Computed values

cubic LaAlO3 (space group Pm-3m), sheared by +3.38% between the [001] and [110] axes | PBEsol | energy difference ΔE with respect to the unstrained lattice: 6.107 meV per atom | stress in shear: 5.415 GPa